## interstitial H at the coincidence interface of B20 CoSi(001) with O-terminated α-quartz SiO2(0001), one impurity atom per 1.54 nm², near-coincidence match of 8:7 surface cells, in-plane rotation 0°, misfit accommodated by straining SiO$_{2}$ 2.9% and 1.8%
DFT-PBEsol results
remark: not checked against measurements; an idealized interface, with no sites tried inside the SiO2; the partner has distorted; the host has moments that may be an artifact; the interface was relaxed in a higher electronic state
ΔE$_{seg}$ for the preferred segregation site, vs an interstitial site in bulk CoSi (<0 = bound): -1.04 eV